At the PBE0-D3(BJ)/SMD//B3LYP-D4 level, the Si(NHSiH3)2F-NHSiH3 + H2SO4 reaction in water (Si–N bond breaking, silicon nitride cluster model) (3 extra explicit H2O, [preassociated etchant] = 1 M, associative mechanism) (remark: this method missed its lab check) shows a Gibbs free energy of the reactant complex relative to the separated reactants at 25 °C of 7.9 kJ/mol, a free energy of activation from the separated reactants to the first transition state at 25 °C (Si–O bond formation with 2 hydrogen transfers) of 26.3 kJ/mol, a G_rel of the intermediate (adduct, 25 °C, separated reactants as reference) of 4.9 kJ/mol, a Gibbs free energy of TS2 (Si–N bond cleavage) relative to the separated reactants at 25 °C of 21.4 kJ/mol and a Gibbs free energy of the product complex relative to the separated reactants at 25 °C of -46.5 kJ/mol.

At the PBEsol ΔSCF on r²SCAN+rVV10 geometries level, an O atom (in C6H5CoO; bonded to C, and to Ir of the surface) of reacted CoCp(CO)2 (split into C6H5CoO (on Ir) and CO (on Ir)) on Ir(111) with a quarter monolayer of O adsorbed at fcc hollows in a (2×2) pattern (coverage 0.98 × 10¹⁴ cm⁻²) (remark: its lab check passed, but had no case like this; other products may be lower) shows an O 1s binding energy (referenced to the Fermi level, calibrated to one measured line) of 531.18 eV.